Calculations on BaRuPF in #129 (uniaxially strained by +2% along [100]) with r²SCAN yield an electronic density of states near the Fermi level (within about 0.2 eV) of 0.271 states/eV per atom, a strain energy of 2.879 meV/atom and a uniaxial stress σ (positive in tension) of 2.306 GPa.

Calculations on WCo4Pt in F-43m with r²SCAN yield an electronic density of states near the Fermi level (within about 0.2 eV) of 1.176 states/eV per atom, a degree of spin polarisation around E_F of -58.23 % and a largest on-site spin moment of 1.825 μ_B.